DFT results

With MACE-MPA-0 (machine-learned potential), we obtain for a neutral O vacancy in Ba2PtInO6 (Fm-3m) (30-atom cell, from the pure elements) a defect formation energy of 1.97 eV.
Calculations on the Sr-Ir-Rh compound Sr2Ir3Rh (R-3m) with OFR2 yield a density of states within about 0.4 eV of the Fermi level of 1.013 states/eV per atom.
With HSE06, we obtain for In6Ga3BP4As6 (C2) (remark: doubtful: it includes the strain energy of another functional's geometry) an energy of mixing from In3Ga2P2As3 and In3B2P2As3 in the Imm2 structure of -0.974 meV/atom.
With r²SCAN+rVV10, we obtain for the (010) surface of CoPSe (Pca21) (film thickness 11.1 Å) an ionization energy of 5.49 eV.